DFT results

1. Cs₂ErGaBr₆ (space group P2₁/c): HSE06, on r2SCAN+rVV10's cells (remark: 4f levels left out) HSE06 band gap volume deformation potential 4.47 eV, HSE06 bandgap pressure coefficient dE_g/dP -226.9 meV per GPa